Formula, System, Method, Remark, Result
"isolated CH4 molecule on unsupported graphene with a V6 pore (one hexagon removed) terminated by 6 H atoms, one per edge atom", at the maximum of the minimum-energy path through the sheet, r2SCAN+rVV10, -, "guest harmonic frequency ω (7th highest mode, fixed sheet) 1423 cm^-1; guest harmonic frequency ω (8th highest mode, fixed sheet) 1356 cm^-1; guest harmonic frequency ω (9th highest mode, fixed sheet) 1333 cm^-1; guest harmonic frequency ω (10th highest mode, fixed sheet) 623 cm^-1; guest harmonic frequency ω (11th highest mode, fixed sheet) 602 cm^-1; guest harmonic frequency ω (12th highest mode, fixed sheet) 364 cm^-1"
one NH3 molecule on free-standing monolayer h-BN with a ten-atom hole (two fused rings) whose 8 rim atoms each carry one H, "at the permeation transition state, relaxed defect with two inequivalent sides, one labeled upper", r2SCAN+rVV10, a lower path may be missing; within the noise, "harmonic wavenumber of the guest with the sheet held still (11th highest mode, negative if imaginary) -27 cm-1"